Relaxed structures from a DFT study of a vacancy of N at the 180° domain wall on (11-20) in wurtzite GaN

They can include metastable forms and reference structures, such as a clean host or a free molecule. Learned potentials proposed many of the starting structures, and made any amorphous part.

The defect with the wall at one place (Ga120N119, charge +1), relaxed in r2SCAN+rVV10:
239
Lattice="10.3488 0 0 0 11.0052 0 0.0009 2.7505 23.9383" pbc="T T T"
N 2.85 3.033 0.844
N 8.025 3.032 0.844
N 0.262 4.855 0.84
N 5.438 4.855 0.843
N 2.85 8.535 0.844
N 8.025 8.534 0.844
N 0.263 10.357 0.843
N 5.438 10.357 0.844
Ga 4.827 3.051 0.853
Ga 10.002 3.05 0.852
Ga 2.239 4.837 0.851
Ga 7.414 4.837 0.852
Ga 4.827 8.553 0.853
Ga 10.002 8.553 0.852
Ga 2.24 10.34 0.852
Ga 7.414 10.339 0.853
N 2.862 0.28 2.413
Ga 4.805 0.279 2.408
N 8.037 0.279 2.413
Ga 9.979 0.279 2.408
N 0.275 2.105 2.413
Ga 2.217 2.106 2.408
N 5.449 2.105 2.413
Ga 7.392 2.105 2.408
N 2.862 5.782 2.412
Ga 4.804 5.782 2.407
N 8.037 5.782 2.412
Ga 9.979 5.781 2.406
N 0.275 7.608 2.413
Ga 2.217 7.609 2.408
N 5.449 7.608 2.413
Ga 7.392 7.608 2.408
N 2.857 3.025 3.999
Ga 4.805 3.03 3.998
N 8.031 3.024 3.999
Ga 9.979 3.029 3.998
N 0.27 4.863 3.998
Ga 2.218 4.858 3.997
N 5.444 4.863 3.999
Ga 7.392 4.857 3.997
N 2.857 8.527 4
Ga 4.805 8.532 3.998
N 8.032 8.527 4
Ga 9.979 8.532 3.999
N 0.27 10.365 4
Ga 2.218 10.36 3.998
N 5.444 10.365 3.999
Ga 7.392 10.36 3.998
N 0.275 2.105 5.586
Ga 2.217 2.106 5.589
N 5.449 2.105 5.585
Ga 7.392 2.105 5.588
N 2.862 5.783 5.585
Ga 4.804 5.782 5.588
N 8.037 5.782 5.585
Ga 9.979 5.781 5.588
N 0.275 7.608 5.589
Ga 2.217 7.609 5.589
N 5.45 7.608 5.586
Ga 7.392 7.608 5.589
N 2.862 11.285 5.586
Ga 4.805 11.284 5.588
N 8.037 11.284 5.586
Ga 9.979 11.284 5.589
Ga 4.827 3.051 7.143
Ga 10.001 3.05 7.144
Ga 2.239 4.837 7.143
Ga 7.414 4.836 7.143
Ga 4.827 8.554 7.144
Ga 10.002 8.553 7.148
Ga 2.24 10.34 7.144
Ga 7.415 10.339 7.144
N 2.85 3.033 7.154
N 8.025 3.032 7.154
N 0.262 4.856 7.156
N 5.438 4.855 7.154
N 2.85 8.535 7.156
N 8.026 8.534 7.156
N 0.263 10.357 7.157
N 5.439 10.357 7.154
Ga 2.919 2.086 8.845
N 4.895 2.104 8.845
Ga 8.092 2.085 8.845
N 10.068 2.104 8.849
Ga 0.332 5.801 8.847
N 2.307 5.785 8.846
Ga 5.506 5.802 8.844
N 7.482 5.784 8.845
Ga 2.919 7.588 8.846
N 4.895 7.607 8.847
Ga 8.091 7.588 8.846
Ga 0.332 11.306 8.847
N 2.307 11.286 8.847
Ga 5.506 11.306 8.844
N 7.483 11.286 8.846
N 10.068 7.607 8.857
Ga 0.357 3.029 10.402
N 2.298 3.031 10.415
Ga 5.53 3.03 10.4
N 7.473 3.03 10.414
Ga 2.945 4.855 10.397
N 4.886 4.857 10.414
Ga 8.116 4.855 10.398
N 10.06 4.857 10.418
Ga 0.361 8.54 10.403
N 2.3 8.535 10.419
Ga 5.53 8.536 10.399
N 7.474 8.535 10.418
Ga 2.946 10.362 10.401
N 4.887 10.361 10.414
Ga 8.117 10.362 10.401
N 10.06 10.36 10.421
Ga 2.945 2.111 11.996
N 4.893 2.112 11.999
Ga 8.116 2.11 11.995
N 10.067 2.113 12.008
Ga 0.364 5.777 11.99
N 2.308 5.779 11.997
Ga 5.53 5.779 11.993
N 7.479 5.779 11.997
Ga 2.946 7.608 11.992
N 4.895 7.616 12.003
Ga 8.116 7.606 11.988
N 10.067 7.61 12.021
Ga 0.361 11.284 11.995
N 2.306 11.28 12.002
Ga 5.531 11.285 11.994
N 7.481 11.28 12.001
Ga 0.362 3.03 13.588
N 2.307 3.034 13.588
Ga 5.531 3.027 13.582
N 7.482 3.032 13.587
Ga 2.946 4.864 13.577
N 4.895 4.866 13.59
Ga 8.116 4.86 13.573
N 10.068 4.884 13.594
Ga 0.363 8.534 13.579
N 2.297 8.525 13.598
Ga 5.532 8.531 13.582
N 7.503 8.528 13.591
Ga 2.946 10.372 13.586
N 4.896 10.36 13.587
Ga 8.116 10.376 13.585
N 10.068 10.35 13.602
Ga 2.949 2.117 15.174
N 4.896 2.111 15.174
Ga 8.117 2.116 15.174
N 10.068 2.114 15.174
Ga 0.361 5.782 15.174
N 2.297 5.794 15.174
Ga 5.532 5.778 15.174
N 7.503 5.785 15.174
Ga 2.963 7.615 15.174
N 4.906 7.614 15.173
Ga 8.088 7.614 15.174
Ga 0.365 11.291 15.174
N 2.309 11.286 15.174
Ga 5.531 11.284 15.174
N 7.481 11.284 15.174
N 2.297 8.525 16.749
N 10.068 10.349 16.745
Ga 0.362 3.03 16.759
N 2.307 3.034 16.759
Ga 5.531 3.027 16.764
N 7.482 3.032 16.76
Ga 2.946 4.864 16.769
N 4.896 4.866 16.757
Ga 8.117 4.86 16.773
N 10.068 4.883 16.753
Ga 0.362 8.532 16.764
Ga 5.532 8.531 16.765
N 7.503 8.528 16.756
Ga 2.947 10.371 16.761
N 4.896 10.36 16.76
Ga 8.117 10.375 16.762
N 4.893 2.11 18.347
N 10.068 2.111 18.338
N 2.308 5.779 18.35
N 7.479 5.779 18.35
N 4.895 7.615 18.344
N 10.067 7.609 18.325
N 2.306 11.28 18.344
N 7.482 11.28 18.346
Ga 2.945 2.112 18.354
Ga 8.116 2.112 18.354
Ga 0.364 5.775 18.36
Ga 5.529 5.777 18.356
Ga 2.945 7.609 18.357
Ga 8.116 7.608 18.362
Ga 0.361 11.281 18.354
Ga 5.53 11.282 18.355
Ga 0.357 3.026 19.939
N 2.304 3.025 19.936
Ga 5.53 3.027 19.941
N 7.479 3.025 19.936
Ga 2.945 4.856 19.944
N 4.893 4.862 19.936
Ga 8.116 4.857 19.944
N 10.066 4.861 19.932
Ga 0.361 8.537 19.937
N 2.305 8.529 19.931
Ga 5.53 8.533 19.942
N 7.48 8.529 19.934
Ga 2.946 10.364 19.94
N 4.893 10.365 19.936
Ga 8.117 10.364 19.941
N 10.066 10.365 19.93
Ga 0.357 5.78 21.533
N 2.298 5.782 21.521
Ga 5.531 5.781 21.535
N 7.473 5.782 21.522
Ga 2.944 7.607 21.534
N 4.886 7.608 21.52
Ga 8.117 7.607 21.534
N 10.061 7.607 21.51
Ga 0.357 11.285 21.534
N 2.298 11.284 21.52
Ga 5.531 11.285 21.536
N 7.473 11.284 21.521
Ga 2.944 13.11 21.535
N 4.886 13.11 21.522
Ga 8.117 13.11 21.535
N 10.06 13.11 21.519
Ga 0.332 3.05 23.088
N 2.308 3.032 23.09
Ga 5.506 3.05 23.09
N 7.483 3.032 23.091
Ga 2.919 4.836 23.09
Ga 8.093 4.836 23.09
N 4.895 4.854 23.09
N 10.069 4.855 23.088
N 2.307 8.535 23.087
N 7.483 8.534 23.089
Ga 0.332 8.552 23.085
Ga 5.506 8.553 23.089
Ga 2.919 10.339 23.089
Ga 8.093 10.339 23.089
N 4.895 10.357 23.091
N 10.069 10.356 23.088

The defect with the wall at one place (Ga120N119, charge +1), relaxed in r2SCAN+rVV10:
239
Lattice="10.3488 0 0 0 11.0052 0 0.0009 2.7505 23.9383" pbc="T T T"
Ga 4.838 3.052 0.85
Ga 4.838 8.553 0.85
N 2.861 3.032 0.852
N 8.037 3.033 0.853
Ga 10.012 3.052 0.852
Ga 2.252 4.837 0.851
Ga 7.425 4.837 0.851
N 0.275 4.855 0.854
N 5.449 4.855 0.851
N 2.861 8.535 0.85
N 8.037 8.536 0.851
Ga 10.012 8.552 0.852
Ga 2.253 10.339 0.852
Ga 7.425 10.34 0.851
N 0.276 10.358 0.863
N 5.449 10.358 0.853
N 2.87 0.281 2.423
Ga 4.814 0.282 2.405
N 8.044 0.281 2.424
Ga 9.983 0.285 2.408
N 0.283 2.106 2.426
Ga 2.227 2.108 2.407
N 5.457 2.107 2.42
Ga 7.398 2.108 2.407
N 2.87 5.782 2.42
Ga 4.813 5.781 2.406
N 8.046 5.782 2.42
Ga 9.987 5.78 2.408
N 0.284 7.608 2.424
Ga 2.228 7.607 2.403
N 5.457 7.608 2.419
Ga 7.398 7.606 2.403
N 2.862 3.026 4.006
Ga 4.813 3.031 3.999
N 8.038 3.026 4.008
Ga 9.983 3.03 4.001
N 0.277 4.864 4.014
Ga 2.227 4.862 4.001
N 5.451 4.863 4.005
Ga 7.399 4.862 4.001
N 2.865 8.53 4.002
Ga 4.814 8.53 3.998
N 8.036 8.53 4.002
Ga 9.98 8.528 3.995
N 0.277 10.361 4.026
Ga 2.227 10.357 3.993
N 5.449 10.368 4.008
Ga 7.398 10.359 3.998
N 0.276 2.096 5.607
Ga 2.227 2.122 5.59
N 5.447 2.106 5.592
Ga 7.397 2.118 5.591
N 2.862 5.784 5.592
Ga 4.813 5.778 5.588
N 8.037 5.785 5.593
Ga 9.982 5.781 5.594
N 0.276 7.635 5.599
Ga 2.227 7.612 5.579
N 5.448 7.617 5.595
Ga 7.399 7.615 5.583
N 2.84 11.28 5.597
Ga 4.812 11.282 5.587
N 8.046 11.277 5.603
Ga 9.98 11.285 5.584
N 2.862 3.031 7.179
Ga 4.813 3.03 7.179
N 8.034 3.032 7.179
Ga 9.978 3.037 7.179
N 0.276 4.865 7.179
Ga 2.227 4.867 7.179
N 5.448 4.862 7.179
Ga 7.394 4.868 7.179
N 2.841 8.537 7.179
Ga 4.811 8.529 7.179
N 8.047 8.546 7.179
Ga 9.984 8.535 7.179
Ga 2.255 10.365 7.179
N 5.437 10.365 7.179
Ga 7.38 10.366 7.179
N 0.276 2.095 8.75
Ga 2.227 2.122 8.767
N 5.447 2.106 8.765
Ga 7.397 2.117 8.766
N 2.862 5.783 8.766
Ga 4.813 5.778 8.769
N 8.037 5.785 8.764
Ga 9.982 5.781 8.764
N 0.276 7.635 8.758
Ga 2.227 7.611 8.778
N 5.448 7.617 8.762
Ga 7.398 7.615 8.774
N 2.84 11.28 8.761
Ga 4.811 11.282 8.77
N 8.046 11.276 8.754
Ga 9.981 11.283 8.771
N 8.038 3.026 10.35
N 0.277 4.862 10.344
N 0.277 10.36 10.331
N 5.449 10.366 10.349
N 2.862 3.027 10.351
Ga 4.814 3.029 10.361
Ga 9.984 3.027 10.36
Ga 2.228 4.863 10.359
N 5.451 4.862 10.353
Ga 7.4 4.864 10.359
N 2.865 8.53 10.355
Ga 4.815 8.528 10.362
N 8.036 8.53 10.355
Ga 9.981 8.526 10.365
Ga 2.228 10.359 10.367
Ga 7.399 10.361 10.362
N 0.278 2.111 11.935
Ga 2.227 2.11 11.946
N 5.451 2.111 11.942
Ga 7.398 2.11 11.946
N 2.865 5.776 11.942
Ga 4.814 5.779 11.947
N 8.04 5.776 11.941
Ga 9.987 5.777 11.945
N 0.279 7.612 11.938
Ga 2.228 7.608 11.95
N 5.452 7.613 11.942
Ga 7.399 7.608 11.95
N 2.864 11.28 11.939
Ga 4.814 11.284 11.948
N 8.039 11.28 11.937
Ga 9.984 11.288 11.943
N 2.871 3.03 13.527
Ga 4.814 3.031 13.541
N 8.046 3.03 13.526
Ga 9.988 3.031 13.539
N 0.285 4.856 13.524
Ga 2.227 4.856 13.54
N 5.459 4.856 13.527
Ga 7.401 4.856 13.54
N 2.871 8.534 13.527
Ga 4.814 8.533 13.541
N 8.046 8.534 13.527
Ga 9.987 8.531 13.539
N 0.284 10.359 13.515
Ga 2.228 10.359 13.54
N 5.459 10.359 13.525
Ga 7.401 10.359 13.539
N 0.275 2.103 15.093
Ga 2.252 2.085 15.095
N 5.45 2.103 15.096
Ga 7.426 2.085 15.094
N 2.862 5.783 15.096
Ga 4.839 5.801 15.095
N 8.037 5.783 15.095
Ga 10.013 5.801 15.094
N 0.275 7.606 15.094
Ga 2.252 7.587 15.096
N 5.45 7.606 15.096
Ga 7.426 7.588 15.095
N 2.862 11.285 15.095
Ga 4.839 11.304 15.095
N 8.038 11.286 15.093
Ga 10.013 11.304 15.09
Ga 0.342 3.049 16.796
N 2.318 3.031 16.788
Ga 5.517 3.05 16.797
N 7.494 3.032 16.787
Ga 2.93 4.836 16.797
Ga 8.104 4.836 16.796
N 4.906 4.854 16.788
N 10.081 4.854 16.787
N 2.319 8.534 16.788
N 7.494 8.535 16.788
Ga 0.343 8.552 16.796
Ga 5.517 8.553 16.796
Ga 2.93 10.338 16.796
Ga 8.105 10.339 16.795
N 4.906 10.357 16.787
N 10.082 10.357 16.784
Ga 0.365 5.78 18.352
N 2.308 5.781 18.357
Ga 5.54 5.781 18.352
N 7.482 5.782 18.357
Ga 2.953 7.607 18.352
N 4.895 7.607 18.357
Ga 8.127 7.608 18.352
N 10.069 7.607 18.356
Ga 0.365 11.283 18.35
N 2.308 11.284 18.356
Ga 5.54 11.284 18.351
N 7.483 11.284 18.355
Ga 2.952 13.11 18.352
N 4.895 13.109 18.357
Ga 8.127 13.11 18.352
N 10.069 13.109 18.357
Ga 0.365 3.029 19.943
N 2.313 3.024 19.944
Ga 5.539 3.029 19.942
N 7.487 3.024 19.944
Ga 2.952 4.857 19.942
N 4.9 4.862 19.943
Ga 8.127 4.857 19.942
N 10.074 4.862 19.944
Ga 0.365 8.531 19.942
N 2.313 8.526 19.943
Ga 5.54 8.532 19.942
N 7.487 8.527 19.943
Ga 2.952 10.359 19.941
N 4.9 10.364 19.942
Ga 8.127 10.36 19.941
N 10.075 10.364 19.942
Ga 0.365 5.78 21.533
N 2.308 5.781 21.529
Ga 5.54 5.781 21.532
N 7.482 5.782 21.53
Ga 2.953 7.607 21.532
N 4.895 7.607 21.529
Ga 8.127 7.608 21.532
N 10.07 7.607 21.53
Ga 0.366 11.283 21.532
N 2.308 11.284 21.529
Ga 5.54 11.283 21.532
N 7.483 11.284 21.529
Ga 2.953 13.11 21.533
N 4.895 13.11 21.53
Ga 8.127 13.111 21.533
N 10.07 13.109 21.533
Ga 0.343 3.05 23.092
N 2.318 3.03 23.1
N 7.494 3.032 23.099
Ga 5.518 3.05 23.088
Ga 2.93 4.836 23.088
Ga 8.105 4.837 23.088
N 4.906 4.854 23.098
N 10.082 4.854 23.101
N 2.319 8.534 23.098
N 7.494 8.535 23.098
Ga 0.343 8.552 23.088
Ga 5.518 8.553 23.087
Ga 2.931 10.338 23.086
Ga 8.105 10.339 23.087
N 4.907 10.357 23.097
N 10.082 10.357 23.099

The defect with the wall at one place (Ga120N119, charge +1), relaxed in r2SCAN+rVV10:
239
Lattice="10.3488 0 0 0 11.0052 0 0.0009 2.7505 23.9383" pbc="T T T"
N 2.853 3.033 0.846
N 8.028 3.033 0.847
N 0.266 4.855 0.847
N 5.44 4.855 0.846
N 2.853 8.536 0.846
N 8.028 8.535 0.846
Ga 2.242 10.34 0.849
Ga 7.417 10.34 0.85
N 0.265 10.358 0.845
N 5.44 10.358 0.845
Ga 4.829 3.051 0.851
Ga 10.004 3.05 0.852
Ga 2.242 4.837 0.851
Ga 7.416 4.837 0.851
Ga 4.829 8.553 0.85
Ga 10.004 8.553 0.851
N 2.864 0.28 2.414
Ga 4.806 0.279 2.405
N 8.039 0.28 2.414
Ga 9.981 0.279 2.406
N 0.277 2.105 2.418
Ga 2.22 2.106 2.406
N 5.451 2.105 2.415
Ga 7.394 2.106 2.406
N 2.864 5.783 2.415
Ga 4.807 5.782 2.406
N 8.039 5.782 2.415
Ga 9.981 5.782 2.407
N 0.277 7.608 2.416
Ga 2.219 7.609 2.406
N 5.451 7.608 2.414
Ga 7.394 7.609 2.406
N 2.858 3.025 4.003
Ga 4.807 3.03 3.996
N 8.034 3.025 4.003
Ga 9.981 3.03 3.999
N 0.272 4.863 4.003
Ga 2.22 4.858 3.996
N 5.446 4.863 4.001
Ga 7.393 4.858 3.996
N 2.859 8.528 4.001
Ga 4.806 8.533 3.995
N 8.033 8.528 4.001
Ga 9.981 8.533 3.997
N 0.271 10.366 4.003
Ga 2.22 10.361 3.995
N 5.446 10.366 4.001
Ga 7.393 10.36 3.995
N 0.276 2.106 5.596
Ga 2.219 2.107 5.588
N 5.451 2.106 5.588
Ga 7.393 2.105 5.586
N 2.864 5.783 5.588
Ga 4.807 5.783 5.586
N 8.039 5.782 5.587
Ga 9.98 5.784 5.587
N 0.277 7.609 5.589
Ga 2.219 7.609 5.586
N 5.451 7.608 5.586
Ga 7.393 7.608 5.586
N 2.863 11.287 5.586
Ga 4.806 11.285 5.586
N 8.038 11.285 5.587
Ga 9.979 11.284 5.588
Ga 4.829 3.054 7.141
Ga 10 3.059 7.144
Ga 2.243 4.841 7.144
Ga 7.415 4.839 7.142
Ga 4.827 8.553 7.142
Ga 10.001 8.553 7.144
Ga 2.242 10.339 7.139
Ga 7.412 10.338 7.139
N 2.852 3.035 7.159
N 8.028 3.032 7.159
N 0.264 4.859 7.161
N 5.441 4.857 7.155
N 2.851 8.535 7.155
N 8.026 8.534 7.156
N 0.263 10.359 7.159
N 5.437 10.358 7.155
Ga 2.924 2.084 8.842
N 4.901 2.108 8.849
Ga 8.087 2.081 8.84
Ga 0.335 5.809 8.846
N 2.308 5.786 8.85
Ga 5.506 5.804 8.844
N 7.486 5.783 8.847
Ga 2.92 7.593 8.847
N 4.896 7.608 8.847
Ga 8.089 7.591 8.847
Ga 0.339 11.303 8.843
N 2.311 11.29 8.844
Ga 5.504 11.303 8.844
N 7.482 11.286 8.844
N 10.065 2.101 8.869
N 10.068 7.612 8.856
Ga 0.369 3.046 10.383
N 2.293 3.029 10.422
Ga 5.533 3.033 10.404
N 7.497 3.029 10.42
N 10.06 4.848 10.427
Ga 2.948 4.868 10.407
N 4.89 4.854 10.413
Ga 8.115 4.869 10.406
Ga 0.361 8.537 10.41
N 2.299 8.542 10.415
Ga 5.529 8.534 10.404
N 7.474 8.539 10.414
Ga 2.944 10.364 10.398
N 4.887 10.365 10.417
Ga 8.116 10.359 10.395
N 10.06 10.383 10.423
Ga 2.961 2.111 11.999
N 4.903 2.113 11.996
Ga 8.094 2.109 12.001
Ga 0.364 5.79 12
N 2.307 5.783 11.997
Ga 5.53 5.783 11.999
N 7.479 5.781 11.997
Ga 2.948 7.618 11.999
N 4.894 7.615 11.997
Ga 8.115 7.617 11.999
N 10.065 7.618 11.997
Ga 0.358 11.286 12.002
N 2.293 11.297 11.996
Ga 5.531 11.283 11.999
N 7.501 11.287 11.997
Ga 0.356 3.025 13.584
N 2.293 3.023 13.572
Ga 5.531 3.029 13.588
N 7.501 3.026 13.58
N 10.066 4.846 13.568
Ga 2.943 4.868 13.584
N 4.894 4.857 13.583
Ga 8.115 4.872 13.585
Ga 0.36 8.531 13.583
N 2.305 8.537 13.583
Ga 5.529 8.53 13.587
N 7.48 8.534 13.584
Ga 2.943 10.367 13.592
N 4.893 10.369 13.58
Ga 8.114 10.363 13.597
N 10.065 10.385 13.579
N 10.065 2.106 15.15
Ga 2.943 2.107 15.179
N 4.893 2.113 15.167
Ga 8.115 2.105 15.185
Ga 0.359 5.777 15.177
N 2.305 5.778 15.168
Ga 5.529 5.78 15.179
N 7.48 5.778 15.169
Ga 2.943 7.615 15.177
N 4.892 7.613 15.171
Ga 8.115 7.614 15.177
N 10.066 7.613 15.162
Ga 0.362 11.278 15.184
N 2.306 11.282 15.173
Ga 5.528 11.28 15.18
N 7.478 11.281 15.174
Ga 0.359 3.032 16.762
N 2.304 3.027 16.755
Ga 5.528 3.029 16.767
N 7.479 3.027 16.757
Ga 2.944 4.863 16.765
N 4.892 4.862 16.759
Ga 8.115 4.862 16.766
N 10.065 4.861 16.753
Ga 0.355 8.527 16.765
N 2.303 8.528 16.759
Ga 5.529 8.528 16.767
N 7.478 8.528 16.76
Ga 2.944 10.361 16.77
N 4.891 10.364 16.76
Ga 8.114 10.361 16.77
N 10.065 10.362 16.756
N 4.89 2.11 18.347
N 10.065 2.109 18.337
N 2.303 5.777 18.347
N 7.478 5.777 18.348
N 4.89 7.612 18.349
N 10.064 7.611 18.346
N 2.303 11.281 18.348
N 7.478 11.281 18.349
Ga 2.941 2.109 18.354
Ga 8.114 2.109 18.355
Ga 0.354 5.778 18.354
Ga 5.528 5.779 18.356
Ga 2.941 7.612 18.355
Ga 8.115 7.612 18.356
Ga 0.354 11.279 18.354
Ga 5.528 11.28 18.356
Ga 0.355 3.028 19.936
N 2.302 3.025 19.935
Ga 5.529 3.028 19.94
N 7.478 3.025 19.936
Ga 2.942 4.859 19.94
N 4.89 4.861 19.938
Ga 8.116 4.859 19.94
N 10.065 4.861 19.935
Ga 0.355 8.53 19.939
N 2.303 8.528 19.938
Ga 5.529 8.53 19.941
N 7.477 8.528 19.938
Ga 2.942 10.361 19.941
N 4.89 10.364 19.938
Ga 8.116 10.361 19.941
N 10.064 10.364 19.936
Ga 0.356 5.781 21.532
N 2.298 5.782 21.523
Ga 5.53 5.781 21.533
N 7.472 5.782 21.523
Ga 2.943 7.607 21.533
N 4.885 7.607 21.524
Ga 8.117 7.608 21.533
N 10.06 7.607 21.523
Ga 0.356 11.284 21.532
N 2.298 11.284 21.523
Ga 5.53 11.284 21.533
N 7.472 11.284 21.524
Ga 2.943 13.11 21.532
N 4.885 13.11 21.523
Ga 8.117 13.11 21.532
N 10.06 13.11 21.519
Ga 0.333 3.049 23.086
N 2.309 3.032 23.091
Ga 5.507 3.05 23.087
N 7.484 3.032 23.092
Ga 2.92 4.837 23.087
Ga 8.095 4.837 23.088
N 4.896 4.854 23.092
N 10.071 4.854 23.092
N 2.309 8.535 23.092
N 7.484 8.534 23.092
Ga 0.333 8.552 23.087
Ga 5.507 8.552 23.088
Ga 2.92 10.339 23.087
Ga 8.094 10.339 23.088
N 4.896 10.357 23.092
N 10.071 10.357 23.092

The defect with the wall at one place (Ga120N119, charge +1), relaxed in r2SCAN+rVV10:
239
Lattice="10.3488 0 0 0 11.0052 0 0.0009 2.7505 23.9383" pbc="T T T"
N 2.853 3.032 0.848
N 8.028 3.033 0.846
N 0.266 4.855 0.847
N 5.44 4.855 0.846
N 2.853 8.535 0.847
N 8.028 8.535 0.846
Ga 7.417 10.34 0.85
N 0.266 10.358 0.845
N 5.44 10.358 0.845
Ga 4.829 3.051 0.852
Ga 10.004 3.05 0.853
Ga 2.242 4.837 0.852
Ga 7.417 4.837 0.851
Ga 4.829 8.553 0.851
Ga 10.004 8.553 0.851
Ga 2.242 10.34 0.851
N 2.864 0.28 2.415
Ga 4.806 0.279 2.405
N 8.038 0.28 2.414
Ga 9.98 0.279 2.405
N 0.277 2.105 2.419
Ga 2.219 2.105 2.408
N 5.451 2.105 2.416
Ga 7.393 2.105 2.405
N 2.864 5.782 2.416
Ga 4.806 5.782 2.406
N 8.038 5.782 2.415
Ga 9.98 5.781 2.407
N 0.277 7.607 2.415
Ga 2.219 7.608 2.406
N 5.451 7.608 2.414
Ga 7.393 7.608 2.405
N 2.858 3.025 4.005
Ga 4.807 3.028 4
N 8.034 3.025 4.001
Ga 9.982 3.027 4.004
N 0.271 4.86 4.003
Ga 2.22 4.859 4.001
N 5.446 4.861 4.001
Ga 7.394 4.859 3.999
N 2.858 8.528 4.002
Ga 4.807 8.53 3.999
N 8.033 8.528 4
Ga 9.982 8.53 4
N 0.272 10.364 4.001
Ga 2.22 10.362 3.999
N 5.446 10.364 4
Ga 7.394 10.361 3.997
N 0.271 2.109 5.603
Ga 2.22 2.107 5.587
N 5.443 2.11 5.593
Ga 7.392 2.107 5.579
N 2.858 5.776 5.593
Ga 4.807 5.779 5.581
N 8.032 5.776 5.592
Ga 9.98 5.779 5.582
N 0.271 7.611 5.592
Ga 2.22 7.61 5.582
N 5.445 7.613 5.59
Ga 7.393 7.609 5.58
N 2.857 11.28 5.591
Ga 4.806 11.281 5.58
N 8.032 11.279 5.589
Ga 9.98 11.28 5.581
N 2.858 3.03 7.188
Ga 4.803 3.031 7.177
N 8.036 3.032 7.173
Ga 9.974 3.035 7.181
N 0.275 4.855 7.181
Ga 2.218 4.858 7.178
N 5.448 4.856 7.177
Ga 7.389 4.858 7.175
N 2.862 8.533 7.178
Ga 4.804 8.531 7.176
N 8.037 8.531 7.174
Ga 9.978 8.528 7.177
N 0.277 10.355 7.176
Ga 2.22 10.359 7.176
N 5.448 10.359 7.176
Ga 7.388 10.354 7.169
Ga 2.229 2.086 8.74
N 5.445 2.106 8.746
Ga 7.417 2.079 8.718
N 2.846 5.783 8.749
Ga 4.823 5.801 8.732
N 8.028 5.782 8.746
Ga 10.001 5.796 8.734
Ga 2.239 7.59 8.735
N 5.438 7.605 8.744
Ga 7.413 7.588 8.73
N 2.85 11.293 8.744
Ga 4.828 11.306 8.73
N 8.024 11.282 8.737
Ga 9.996 11.3 8.72
N 0.247 2.102 8.769
N 0.26 7.604 8.753
Ga 5.51 3.049 10.431
N 7.513 3.026 10.427
Ga 2.912 4.84 10.439
N 4.894 4.847 10.433
Ga 8.087 4.849 10.437
N 2.307 8.544 10.435
N 7.483 8.538 10.431
Ga 0.335 8.558 10.44
Ga 5.504 8.553 10.434
Ga 2.919 10.346 10.431
Ga 8.089 10.337 10.424
N 4.897 10.363 10.436
N 10.069 10.379 10.437
Ga 0.311 3.03 10.468
N 2.281 3.029 10.456
N 10.063 4.835 10.454
Ga 2.963 2.11 11.995
N 4.899 2.107 11.997
Ga 8.109 2.107 11.98
Ga 0.363 5.792 11.99
N 2.301 5.789 12.001
Ga 5.527 5.784 11.991
N 7.47 5.786 11.999
Ga 2.947 7.617 11.992
N 4.887 7.609 11.999
Ga 8.114 7.614 11.992
N 10.058 7.613 11.999
Ga 0.358 11.29 11.986
N 2.287 11.305 12
Ga 5.535 11.286 11.992
N 7.499 11.295 11.997
N 2.301 3.025 13.577
Ga 5.538 3.029 13.585
N 7.512 3.022 13.569
Ga 0.375 3.052 13.618
Ga 2.95 4.871 13.586
N 4.898 4.858 13.583
Ga 8.116 4.871 13.585
N 10.067 4.855 13.572
Ga 0.361 8.537 13.581
N 2.305 8.538 13.582
Ga 5.53 8.532 13.587
N 7.481 8.535 13.582
Ga 2.946 10.367 13.593
N 4.895 10.371 13.578
Ga 8.116 10.363 13.596
N 10.067 10.394 13.573
Ga 2.951 2.108 15.181
N 4.9 2.114 15.165
Ga 8.116 2.106 15.18
N 10.068 2.108 15.151
Ga 0.361 5.786 15.179
N 2.307 5.781 15.168
Ga 5.531 5.781 15.177
N 7.482 5.779 15.168
Ga 2.945 7.618 15.175
N 4.893 7.614 15.169
Ga 8.115 7.617 15.175
N 10.067 7.619 15.161
Ga 0.365 11.279 15.181
N 2.31 11.284 15.173
Ga 5.531 11.28 15.178
N 7.48 11.283 15.171
Ga 0.362 3.035 16.767
N 2.308 3.029 16.755
Ga 5.532 3.031 16.766
N 7.483 3.029 16.754
Ga 2.947 4.865 16.766
N 4.895 4.863 16.759
Ga 8.118 4.864 16.765
N 10.068 4.864 16.754
Ga 0.357 8.531 16.765
N 2.305 8.53 16.759
Ga 5.53 8.53 16.766
N 7.48 8.53 16.759
Ga 2.946 10.363 16.77
N 4.894 10.365 16.759
Ga 8.116 10.363 16.768
N 10.067 10.366 16.754
N 4.893 2.111 18.346
N 10.067 2.111 18.338
N 2.305 5.779 18.347
N 7.48 5.779 18.347
N 4.892 7.614 18.348
N 10.066 7.614 18.346
N 2.305 11.282 18.348
N 7.48 11.282 18.348
Ga 2.944 2.11 18.355
Ga 8.116 2.111 18.353
Ga 0.356 5.781 18.355
Ga 5.53 5.78 18.356
Ga 2.943 7.613 18.355
Ga 8.116 7.613 18.355
Ga 0.356 11.28 18.354
Ga 5.53 11.281 18.355
Ga 0.356 3.029 19.938
N 2.304 3.026 19.936
Ga 5.53 3.029 19.94
N 7.479 3.026 19.935
Ga 2.944 4.86 19.94
N 4.892 4.862 19.938
Ga 8.117 4.86 19.94
N 10.066 4.862 19.936
Ga 0.356 8.531 19.94
N 2.304 8.529 19.938
Ga 5.53 8.532 19.941
N 7.479 8.529 19.938
Ga 2.943 10.362 19.941
N 4.891 10.365 19.937
Ga 8.117 10.362 19.94
N 10.066 10.366 19.935
Ga 0.357 5.782 21.533
N 2.299 5.782 21.523
Ga 5.531 5.782 21.534
N 7.473 5.782 21.523
Ga 2.944 7.608 21.533
N 4.886 7.608 21.523
Ga 8.118 7.608 21.533
N 10.06 7.608 21.522
Ga 0.357 11.284 21.532
N 2.299 11.285 21.523
Ga 5.531 11.285 21.533
N 7.473 11.285 21.523
Ga 2.944 13.111 21.532
N 4.886 13.111 21.522
Ga 8.118 13.111 21.532
N 10.061 13.111 21.52
Ga 0.333 3.05 23.086
N 2.309 3.032 23.092
N 7.484 3.032 23.091
Ga 5.508 3.051 23.087
Ga 2.92 4.837 23.088
Ga 8.095 4.837 23.088
N 4.896 4.855 23.093
N 10.072 4.855 23.093
N 2.309 8.535 23.093
N 7.484 8.535 23.092
Ga 0.333 8.552 23.088
Ga 5.508 8.553 23.088
Ga 2.92 10.339 23.088
Ga 8.095 10.339 23.087
N 4.896 10.357 23.092
N 10.071 10.357 23.091
